Simulation summary

pristine rutile GeO2(110), etch step CHF3(g) → CHF2 (on 1 O) + F (on 1 Ge) (CHF3 breaking its C-F bond), simulation cell of 1.07 nm² / r2SCAN+rVV10 (remark: sensitive to the slab's thickness; charges from the smooth valence density) / Bader charge of the reacting Ge atom at the transition state: 2.59 e / Bader charge of the reacting O atom at the transition state: -1.25 e / Bader charge of the reacting C atom at the transition state: 1.58 e / Bader charge of the reacting F atom at the transition state: -0.72 e